DFT results

With r2SCAN + SOC, we obtain for InRbCs2F6 (space group #225) a valence-band spin-splitting energy of 0.00 meV, a linear-in-k valence-band spin-splitting parameter of 0.00 eV Å, a spin-orbit-induced spin splitting in the conduction band of 0.00 meV and a spin-splitting parameter α of the conduction band of 0.00 eV Å. Calculations on NaTlFeCl5 (space group C2/c) with r2SCAN+U+rVV10 yield a valence-band separation Ev1 − Ev2 within the VBM spin channel of 0.00 eV. Calculations on ludwigite-type Cu2FeO5B with r2SCAN+U yield an electron density-of-states effective mass of 14 m_0, a conduction-band effective DOS at 300 K of 1.3e+21 per cm³, a spacing of the two lowest conduction bands in the spin channel of the CBM of 0.00 eV, an effective mass of holes of 2.3 m_0, a density-of-states mass md* for holes of 2.1 m_0 and an effective density of states in the valence band at 300 K of 7.9e+19 per cm³. Calculations on PuAg3Br7 (space group #8) with r2SCAN+rVV10 yield a heat of formation of -0.90 eV per atom. With r2SCAN+rVV10, we obtain for AgK2P (space group #63) an elastic modulus c11 of 55.0 GPa, an elastic modulus c12 of 12.0 GPa, an elastic modulus c13 of 8.3 GPa, an elastic modulus c22 of 54.3 GPa, an elastic modulus c23 of 25.3 GPa and an elastic modulus c33 of 48.0 GPa. Calculations on ZnSnP4O12 (space group C2/c) with r2SCAN + SOC yield a valence-band spin-splitting energy of 0.00 meV, a linear-in-k valence-band spin-splitting parameter of 0.00 eV Å, a spin-orbit-induced spin splitting in the conduction band of 0.00 meV and a spin-splitting parameter α of the conduction band of 0.00 eV Å. With r²SCAN, we obtain for CsAuTl (space group P21/c) an average Bader volume per Cs atom of 40.2 Å3, an average Bader volume per Au atom of 37.1 Å3 and an average Bader volume per Tl atom of 35.5 Å3. Calculations on BaVP2O8 (space group #2) with r2SCAN+U shifted to the HSE06 gap yield a calculated energy difference ΔE (absorption onset minus band gap) of 0.18 eV, an absorption threshold for vertical transitions at α = 10 μm⁻¹ of 4.13 eV, an α at 589 nm (direct transitions only) of 0.00 per μm and an ideal solar cell efficiency η (thickness L = 0.5 μm, direct absorption) of 5.6 %. With r2SCAN+U, we obtain for Mn2NiO4 (space group #1) a CBM effective mass of 1.70 m_0. Calculations on BiSr2O4 (space group #55) with r²SCAN yield an imaginary part of the dielectric constant due to interband transitions at 3 eV of 2.3 and an imaginary part of the dielectric constant due to interband transitions at 5 eV of 3.8. With r²SCAN, we obtain for AgNa2Cs3F9 (space group #164) a Fermi-level DOS projected onto Ag 4d orbitals (per eV per Ag atom) of 1.65 and a Fermi-level DOS projected onto F 2p orbitals (per eV per F atom) of 0.78. With r²SCAN, we obtain for AuBaF6 (space group #2) a Néel temperature TN of 6.3 K, a mean-field ordering temperature of 19 K, a Curie–Weiss temperature of -19 K, a bandwidth of spin-wave excitations of 10 meV, a highest magnon speed of 10 km s⁻¹ and a lowest magnon velocity of 0.32 km s⁻¹.